{"compound": "monoclinic TiZr2S6", "space_group": "C2/m", "system": "two-dimensional structure, 2-layer", "method": "HISS", "VBM depth below vacuum [eV]": 7.2}
{"compound": "monoclinic AuNaSe2(100) surface", "space_group": "P2_1/c", "system": "13.6 Å thin film", "method": "DFT (r2SCAN)", "conduction band minimum below the vacuum level [eV]": 4.4}
{"compound": "Cu5Zn2Al", "space_group": "I4/mmm", "system": "(100) surface, 9.3 Å film", "method": "DFT (r2SCAN)", "WF [eV]": 4.6}
{"compound": "pyrochlore Zr2La2O7", "system": "carbon incorporated on the oxygen sublattice (CO) (next to 4 La), 1 of 28 replaced", "method": "r2SCAN+rVV10", "computed largest energy gap near the Fermi level [eV]": 2.350, "computed gap between the highest occupied and lowest unoccupied levels [eV]": 0.000}
{"compound": "monoclinic SnRh4Y2Mg2Si3", "space_group": "Cm", "method": "PET-OMat-S (machine-learned potential)", "polycrystalline transverse sound velocity [km/s]": 2.859, "Debye temperature from elastic constants [K]": 363.3}
{"compound": "hexagonal Sn2Zn3CuPt", "space_group": "P6_3/mmc", "system": "lead incorporated on the tin sublattice (PbSn), 1 of 12 replaced", "method": "r2SCAN+SOC", "remark": "doubtful: it includes the strain energy of another functional's geometry", "energy of substitution [eV]": 0.6}
{"compound": "orthorhombic PdRu5Zr6", "space_group": "Immm", "method": "WC", "DOS within ~0.4 eV of E_F [states/eV per atom]": 0.596}
{"compound": "tetragonal CuNiZrSi2", "space_group": "I-4m2", "method": "SevenNet-l3i5 (machine-learned potential)", "heat of formation [eV per atom]": -0.7}
{"compound": "rhombohedral AlScTe3", "space_group": "R-3", "method": "DFT (r2SCAN)", "mass density [g/cm3]": 5.269, "average nearest-neighbor distance [Å]": 2.843, "length of lattice vector a [Å]": 7.122, "c lattice constant [Å]": 19.57, "Sc–neighbour distance averaged over the 6 closest atoms [Å]": 2.930, "Al–neighbour distance averaged over the 6 closest atoms [Å]": 2.828}
{"compound": "SnHfO4", "system": "(001) thin film, ~10 Å thick, indexed on the ordered crystal's axes, outermost O replaced by Se", "method": "hybrid DFT (HSE06)", "VBM depth below vacuum [eV]": 6.9}
{"compound": "tetragonal Ru3Ti2Zr(110) surface", "space_group": "P4/mmm", "system": "6.6 Å thin film", "method": "DFT (r2SCAN)", "DOS within ~0.2 eV of E_F [states/eV per atom]": 0.726}
{"compound": "MnFe2Co", "space_group": "P-6m2", "method": "vdW-DF-C09", "net spin moment [μB/atom]": 0.0}